PdNiGeSi (Pm, no. 6), shear strain of +5.4% between the [100] and [010] directions by DFT-LDA → mean distance to the nearest neighbour 2.327 Å, shortest distance from Ge to its first shell of neighbours 2.334 Å, longest distance from Ge to its first shell of neighbours 2.840 Å
TaCo3 (Pm-3m, no. 221), lattice parameters set to FeCo3 values by GGA-PBEsol → mean distance to the nearest neighbour 2.466 Å, mean distance from the Ta site to its 12 nearest neighbours 2.466 Å
LaScO3 (P3m1), on the lattice of LaLuO3 by GGA-PBEsol → mean distance to the nearest neighbour 2.190 Å, mean distance from the Sc site to its 4 nearest neighbours 2.114 Å
BiGa2N3 (P3m1), on the lattice of InGa2N3 by DFT-LDA → mean distance to the nearest neighbour 1.977 Å, mean distance from the Bi site to its 4 nearest neighbours 2.234 Å
ordered W0.5Mo0.5S0.75Se1.25 (P3m1, no. 156), (0001) biaxial strain, ε_∥ = +1.6%, ε_⊥ = 0 by PBE+D3(BJ) → mean distance to the nearest neighbour 2.481 Å, shortest distance from W to its first shell of neighbours 2.428 Å, longest distance from W to its first shell of neighbours 2.545 Å
VTa2NbC4 (Pmm2, no. 25), uniaxial [100] strain of -2.25%, laterally clamped by r²SCAN → mean distance to the nearest neighbour 2.160 Å, shortest distance from C to its first shell of neighbours 2.138 Å, longest distance from C to its first shell of neighbours 2.223 Å
Pb2TiMnO6 (P4/mmm, no. 123), (001) biaxial strain, ε_∥ = +2%, ε_⊥ = 0 by GGA-PBE → mean distance to the nearest neighbour 2.123 Å, shortest distance from Mn to its first shell of neighbours 1.899 Å, longest distance from Mn to its first shell of neighbours 2.007 Å
GeSSe, 2D form, in-plane uniaxial ε = +1.2%, ⊥ shortest lattice translation by GGA-PBE → mean distance to the nearest neighbour 2.491 Å, height between the outermost atoms 2.901 Å, shortest distance from Se to its first shell of neighbours 2.552 Å, longest distance from Se to its first shell of neighbours 2.569 Å, transverse strain in the plane -0.351 %
LaBiSc2O6 (P4/mmm, no. 123), lattice parameters set to LaYSc2O6 values by r²SCAN → mean distance to the nearest neighbour 2.175 Å, mean distance from the Bi site to its 12 nearest neighbours 2.864 Å
WTi2SnS8 (C2/m, no. 12), uniaxial [001] strain of +2%, laterally clamped by GGA-PBE → mean distance to the nearest neighbour 2.442 Å, shortest distance from Ti to its first shell of neighbours 2.429 Å, longest distance from Ti to its first shell of neighbours 2.458 Å
Cu2FeSnS4 (Fmm2, no. 42), (100) biaxial strain, ε_∥ = +4.5%, ε_⊥ = 0 by DFT-LDA → mean distance to the nearest neighbour 2.304 Å, shortest distance from Cu to its first shell of neighbours 2.303 Å, longest distance from Cu to its first shell of neighbours 2.330 Å
AlTaO4 (I41md, no. 109), lattice parameters set to VTaO4 values by r²SCAN → mean distance to the nearest neighbour 1.936 Å, mean distance from the Al site to its 6 nearest neighbours 1.985 Å
Sr2TiPbO6 (Fm-3m, no. 225), lattice parameters set to Ba2TiPbO6 values by GGA-PBEsol → mean distance to the nearest neighbour 2.177 Å, mean distance from the Sr site to its 12 nearest neighbours 2.921 Å
CuInAl (Amm2), +1.5% uniaxial strain along [100], other dimensions held by GGA-PBE → mean distance to the nearest neighbour 2.677 Å, shortest distance from Cu to its first shell of neighbours 2.569 Å, longest distance from Cu to its first shell of neighbours 2.846 Å
SnO, sheet, -0.5% biaxial strain in its plane by DFT-LDA → mean distance to the nearest neighbour 2.120 Å, height between the outermost atoms 2.699 Å, shortest distance from O to its first shell of neighbours 2.120 Å, longest distance from O to its first shell of neighbours 2.159 Å
LaYSc2O6 (P-6m2, no. 187), uniaxial [1-100] strain of +3%, laterally clamped by GGA-PBE → mean distance to the nearest neighbour 2.142 Å, shortest distance from Y to its first shell of neighbours 2.344 Å, longest distance from Y to its first shell of neighbours 2.388 Å